Simulation summary

[DFT (r2SCAN)] Ca₂Co₂Ni₁₅ (R-3m): density of states at the Fermi energy = 0.91 per eV per atom